| Compound | Space group | Case | Theory | Remark | Result | measured |
|---|---|---|---|---|---|---|
| monoclinic barium lanthanum silver selenide BaLaAgSe3 | P2_1/m, no. 11 | - | GGA-PBEsol | - | strong-absorption onset (α = 10 μm⁻¹) 2.416 eV; reflectance (589 nm) 28.60 %; index of refraction at 589 nm 3.288; absorption index k at 589 nm 0.181; index of refraction at 193 nm 1.918; absorption index k at 193 nm 2.067 | - |
| SrPbZn2O2S2 | P3m1 | -1.2% uniaxial strain along [11-20] | rev-vdW-DF2 | - | strong-absorption onset (α = 10 μm⁻¹) 2.989 eV; reflectance (589 nm) 23.40 %; index of refraction at 589 nm 2.874; absorption index k at 589 nm 0.005; index of refraction at 193 nm 2.118; absorption index k at 193 nm 1.810 | - |
| orthorhombic tantalum rhenium telluride TaReTe4 | Pmmn, no. 59 | - | TASK | - | strong-absorption onset (α = 10 μm⁻¹) 1.167 eV; reflectance (589 nm) 38.67 %; index of refraction at 589 nm 4.126; absorption index k at 589 nm 0.797; index of refraction at 193 nm 1.675; absorption index k at 193 nm 2.261 | - |
| orthorhombic AuSi6F5 | Cmcm, no. 63 | - | LC-ωPBE | doubtful | strong-absorption onset (α = 10 μm⁻¹) 5.490 eV; reflectance (589 nm) 11.69 %; index of refraction at 589 nm 2.039; absorption index k at 589 nm 0.000; index of refraction at 193 nm 2.717; absorption index k at 193 nm 2.433 | - |
| Cs4TaNb3N8 | P-4 | - | HSE | - | strong-absorption onset (α = 10 μm⁻¹) 2.942 eV; reflectance (589 nm) 21.06 %; index of refraction at 589 nm 2.697; absorption index k at 589 nm 0.000; index of refraction at 193 nm 2.264; absorption index k at 193 nm 0.736 | - |
| monoclinic BaMg3Ge8O20 | Pm, no. 6 | - | mBJ | - | strong-absorption onset (α = 10 μm⁻¹) 5.984 eV; reflectance (589 nm) 7.671 %; index of refraction at 589 nm 1.766; absorption index k at 589 nm 0.000; index of refraction at 193 nm 2.034; absorption index k at 193 nm 0.215 | - |
| 2H-tungsten diselenide | - | - | DD-RSH-CAM | - | strong-absorption onset (α = 10 μm⁻¹) 2.132 eV; reflectance (589 nm) 38.52 %; index of refraction at 589 nm 4.230; absorption index k at 589 nm 0.412; index of refraction at 193 nm 2.284; absorption index k at 193 nm 2.736 | refractive index = 4.5 |
| ilmenite-type magnesium metasilicate | - | +3% equibiaxial strain in (11-20) | mBJ | - | strong-absorption onset (α = 10 μm⁻¹) 8.514 eV; reflectance (589 nm) 5.577 %; index of refraction at 589 nm 1.618; absorption index k at 589 nm 0.000; index of refraction at 193 nm 1.742; absorption index k at 193 nm 0.000 | unstrained MgSiO3 (clinoenstatite): refractive index = 1.66 (at 589 nm, single listed index) |
| tetragonal cadmium zinc sulfide Cd4ZnS5 | I-4m2, no. 119 | -0.8% equibiaxial strain in (001) | GGA-PBEsol | - | strong-absorption onset (α = 10 μm⁻¹) 2.737 eV; reflectance (589 nm) 21.55 %; index of refraction at 589 nm 2.704; index of refraction at 193 nm 2.090; absorption index k at 193 nm 1.836 | - |
| triclinic BeAg2SiTe3S | P1, no. 1 | - | r²SCAN | - | strong-absorption onset (α = 10 μm⁻¹) 2.238 eV; reflectance (589 nm) 32.40 %; index of refraction at 589 nm 3.632; absorption index k at 589 nm 0.183; index of refraction at 193 nm 1.770; absorption index k at 193 nm 2.000 | - |
| tetragonal magnesium copper gallium selenide Mg2CuGaSe4 | I-4, no. 82 | - | GGA-PBEsol | - | strong-absorption onset (α = 10 μm⁻¹) 2.096 eV; reflectance (589 nm) 28.11 %; index of refraction at 589 nm 3.176; absorption index k at 589 nm 0.482; index of refraction at 193 nm 2.049; absorption index k at 193 nm 2.177 | - |
| zircon-type scandium vanadate | I4_1/amd, no. 141 | - | HSE | - | strong-absorption onset (α = 10 μm⁻¹) 5.208 eV; reflectance (589 nm) 12.96 %; index of refraction at 589 nm 2.125; absorption index k at 589 nm 0.000; index of refraction at 193 nm 2.518; absorption index k at 193 nm 1.090 | - |
| Ga3Al5PAs7 | Pm | on the lattice of In3Al5PAs7 | r²SCAN | - | strong-absorption onset (α = 10 μm⁻¹) 2.332 eV; reflectance (589 nm) 33.44 %; index of refraction at 589 nm 3.723; absorption index k at 589 nm 0.258; index of refraction at 193 nm 1.275; absorption index k at 193 nm 2.549 | - |
| Mg2Al2O5 | P63/mmc | - | TASK | - | strong-absorption onset (α = 10 μm⁻¹) 6.968 eV; reflectance (589 nm) 5.079 %; index of refraction at 589 nm 1.582; absorption index k at 589 nm 0.000; index of refraction at 193 nm 1.787; absorption index k at 193 nm 0.038 | - |
| 2H-tungsten telluride | P6_3/mmc, no. 194 | +1.5% axial strain in the [11-20] direction | MN12-SX | doubtful | strong-absorption onset (α = 10 μm⁻¹) 1.624 eV | - |
| orthorhombic indium gallium nitride In5Ga3N8 | C222, no. 21 | - | GGA-PBEsol | - | strong-absorption onset (α = 10 μm⁻¹) 2.812 eV; reflectance (589 nm) 29.57 %; index of refraction at 589 nm 3.364; absorption index k at 589 nm 0.246; index of refraction at 193 nm 1.583; absorption index k at 193 nm 2.176 | - |
| monoclinic Zn2LuSbO6 | C2/m, no. 12 | - | HSE | - | strong-absorption onset (α = 10 μm⁻¹) 5.206 eV; reflectance (589 nm) 10.54 %; index of refraction at 589 nm 1.962; absorption index k at 589 nm 0.000; index of refraction at 193 nm 2.264; absorption index k at 193 nm 0.432 | - |
| tetragonal MgLi2SiTe4 | I-42m, no. 121 | - | HSE | - | strong-absorption onset (α = 10 μm⁻¹) 3.082 eV; reflectance (589 nm) 19.25 %; index of refraction at 589 nm 2.563; absorption index k at 589 nm 0.000; index of refraction at 193 nm 2.541; absorption index k at 193 nm 2.037 | - |
| Cu2ZnSiTe4 | Aem2 | - | HSE | - | strong-absorption onset (α = 10 μm⁻¹) 1.950 eV; reflectance (589 nm) 34.30 %; index of refraction at 589 nm 3.695; absorption index k at 589 nm 0.673; index of refraction at 193 nm 1.913; absorption index k at 193 nm 2.371 | - |
| orthorhombic calcium cadmium oxide Ca3CdO4 | Pmmm, no. 47 | - | evGW0@r2SCAN | - | strong-absorption onset (α = 10 μm⁻¹) 5.348 eV; reflectance (589 nm) 9.568 %; index of refraction at 589 nm 1.896; absorption index k at 589 nm 0.000; index of refraction at 193 nm 2.220; absorption index k at 193 nm 0.427 | - |
| orthorhombic lead monoxide | - | +1% axial strain in the [010] direction | r2SCAN+rVV10 | - | strong-absorption onset (α = 10 μm⁻¹) 2.983 eV; reflectance (589 nm) 22.23 %; index of refraction at 589 nm 2.784; absorption index k at 589 nm 0.000; index of refraction at 193 nm 1.944; absorption index k at 193 nm 1.550 | unstrained PbO (massicot, Pbcm): refractive index = 2.61 (at 589 nm) |
| ilmenite-type ZnSnO3 | R-3 | +2.25% shear strain between [11-20] and [0001] | GGA-PBEsol | - | strong-absorption onset (α = 10 μm⁻¹) 3.260 eV; reflectance (589 nm) 16.56 %; index of refraction at 589 nm 2.368; absorption index k at 589 nm 0.098; index of refraction at 193 nm 2.284; absorption index k at 193 nm 0.648 | - |
| monoclinic strontium molybdenum oxide Sr3MoO6 | C2/m, no. 12 | pressure: 20 GPa | mBJ | - | strong-absorption onset (α = 10 μm⁻¹) 3.944 eV; reflectance (589 nm) 13.42 %; index of refraction at 589 nm 2.156; absorption index k at 589 nm 0.000; index of refraction at 193 nm 1.058; absorption index k at 193 nm 0.174 | - |
| monoclinic Mg4SSe2Te | C2, no. 5 | - | evGW@r2SCAN | - | strong-absorption onset (α = 10 μm⁻¹) 5.341 eV; reflectance (589 nm) 12.24 %; index of refraction at 589 nm 2.076; absorption index k at 589 nm 0.000; index of refraction at 193 nm 3.124; absorption index k at 193 nm 1.076 | - |